Compound  Case  Theory  Remark  σ_ion (total, electron impact, 100 eV) [Å²]  σ_ion (total, electron impact, 200 eV) [Å²]  σ_ion (total, electron impact, 500 eV) [Å²]  σ_ion (total, electron impact, 1000 eV) [Å²]
gaseous AsCl2(NCO)  name: dichloro(isocyanato)arsine  binary-encounter-Bethe (BEB) theory on Hartree-Fock orbitals with an ωB97M-V threshold  not checked against measurements  12.5  10.0  5.94  3.61